Simulation summary

Formula, Space group, Functional, Result
orthorhombic Pd₅Co₃Ni₂, Cmmm, DFT (PBE), DOS at the Fermi level 1.402 states/eV per atom; spin polarization near E_F -79.06 %; largest on-site spin moment 2.006 μ_B
Ta2NbN3, P-62m, DFT (PBE), DOS at the Fermi level 0.121 states/eV per atom